LiSbS [C2/m], at a pressure of 3 GPa
functional: DFT (PBEsol)
lowest ω_opt(Γ) (< 0 if imaginary): 69.11 1/cm

Ti3CuAl2 [Pm]
functional: DFT (PBEsol)
lowest ω_opt(Γ) (< 0 if imaginary): 77.38 1/cm
λep: 0.481
electron mean free path (EMFP) at 300 K: 4.202 nm

TiPt4Al [Cmmm], fixed TiCu4Al cell
functional: DFT (PBEsol)
lowest ω_opt(Γ) (< 0 if imaginary): -105.6 1/cm

Al2PSbO8 [Cmmm]
functional: DFT (PBEsol)
lowest ω_opt(Γ) (< 0 if imaginary): 165.7 1/cm
relative permittivity εr (electronic contribution, averaged over directions): 3.874
directionally averaged long-wavelength refractive index: 1.968

beta-vanadia, +2.4% strain along the [100] axis, no transverse cell relaxation
functional: HSE06+D3(BJ)
lowest ω_opt(Γ) (< 0 if imaginary): 87.03 1/cm

BaCa3Zn4Ge4 [C2/m], -2.4% strain along the [001] axis, no transverse cell relaxation
functional: r2SCAN meta-GGA
lowest ω_opt(Γ) (< 0 if imaginary): 59.96 1/cm

NaIrF6 [R-3], +3% uniaxial strain along [1-100], other dimensions held
functional: r2SCAN meta-GGA
remark: doubtful: the cells may be in different spin or electronic states, so their differences needn't come from the stated change
lowest ω_opt(Γ) (< 0 if imaginary): 76.43 1/cm

chalcopyrite zinc germanium diarsenide [I-42d], +3.6% biaxial strain parallel to (110), zero out-of-plane strain
functional: r2SCAN meta-GGA
lowest ω_opt(Γ) (< 0 if imaginary): 78.02 1/cm